DFT-r2SCAN run on CuSrSb (P63/mmc, no. 194), (11-20)-oriented surface, 6.7 Å film finished: electron affinity (EA) = 3.30 eV
DFT (LDA) run on SnTi4C2P (P-6m2, no. 187), (11-20)-oriented surface, 6.3 Å film finished: electronic DOS in a window of about ±0.2 eV centered on the Fermi energy = 0.706 states/eV per atom
r²SCAN+SOC run on GaIn2Mg6 (P-62m, no. 189), (10-10)-oriented surface, 13.9 Å film (remark: doubtful: it includes the strain energy of another functional's geometry) finished: surface energy σ = 0.68 J/m^2
DFT-HSE06 run on CuLa2Si (R3m, no. 160) finished: electronic DOS in a window of about ±0.4 eV centered on the Fermi energy = 0.571 states/eV per atom
DFT-r2SCAN run on IrMoTaTi (F-43m, no. 216), (110)-oriented surface, 8.9 Å film finished: average nearest-neighbor distance = 2.651 angstrom, film thickness measured between the outermost atomic centers = 6.658 angstrom, shortest interatomic distance d_min = 2.587 angstrom
r²SCAN+rVV10+SOC run on SnGe (P-4m2) finished: electronic DOS in a window of about ±0.4 eV centered on the Fermi energy = 0.096 states/eV per atom
DFT-r2SCAN run on Pd7V5 (C2/m, no. 12) finished: lattice constant a = 8.643 angstrom, b = 3.811 angstrom, cell length c = 10.80 angstrom, crystal density = 9.854 g cm⁻³, average nearest-neighbor distance = 2.638 angstrom, β angle of the conventional unit cell = 108.7 °
DFT-HSE06 run on Ga3Ba (P63/mmc, no. 194), (10-11)-oriented surface, 10.9 Å film (remark: doubtful: it includes the strain energy of another functional's geometry) finished: surface energy σ = 0.53 J/m^2
DFT-PBEsol run on NiZn6 (Cmcm), Cd substituting for Zn (next to 2 Ni and 7 Zn), 1 in 24 finished: electronic DOS in a window of about ±0.4 eV centered on the Fermi energy = 0.267 states/eV per atom
DFT-r2SCAN run on La5Pd2Al (Fmmm), Sn substituting for Al, 1 in 4 finished: electronic DOS in a window of about ±0.4 eV centered on the Fermi energy = 1.078 states/eV per atom
DFT-HSE06 run on TiRuIrSn (I-4m2), Zn substituting for Sn, 1 in 8 finished: energy of substitution = -0.07 eV
PET-MAD-S 1.6 (machine-learned potential) run on Ag4Pd5 (I4/mmm, no. 139) finished: Hill shear modulus = 41.51 GPa, Young's modulus E in the Hill approximation = 112.1 GPa, elastic modulus C11 = 194.4 GPa, elastic modulus C12 = 72.84 GPa, elastic modulus C13 = 108.6 GPa, elastic modulus C33 = 156.3 GPa